compound; symmetry; system; theory; remark; result
β-Ga2O3; C2/m; Al on Ga's site next to Al on Ga's site, charge 0, on the Ga site with 6 O at 1.94 to 2.08 Å; DFT-r2SCAN; such values missed their lab check, which had only other elements; "initial-state Ga 2p binding-energy shift from the perfect crystal (mean over 2 atoms 2.6 Å from the defect's centre) 0.03 eV; initial-state Ga 2p binding-energy shift from the perfect crystal (mean over 2 atoms 4.0 Å from the defect's centre) 0.04 eV"
GaSb-I; -; Sb monovacancy (V_Sb), in the q = +1 charge state; DFT-r2SCAN; "such values missed their lab check, which had only other elements; one k-point can split like atoms by about 0.3 eV"; "initial-state Ga 2p binding-energy shift from the perfect crystal (mean over 2 atoms 2.1 Å from the defect's centre) 0.51 eV; initial-state Ga 2p binding-energy shift from the perfect crystal (one atom 3.1 Å from the defect's centre) 0.72 eV; initial-state Ga 2p binding-energy shift from the perfect crystal (one atom 3.2 Å from the defect's centre) 0.80 eV; initial-state Sb 3d binding-energy shift from the perfect crystal (mean over 2 atoms 4.0 Å from the defect's centre) 0.17 eV; initial-state Sb 3d binding-energy shift from the perfect crystal (mean over 4 atoms 4.3 Å from the defect's centre) 0.06 eV; initial-state Sb 3d binding-energy shift from the perfect crystal (mean over 6 atoms 4.4 Å from the defect's centre) 0.28 eV"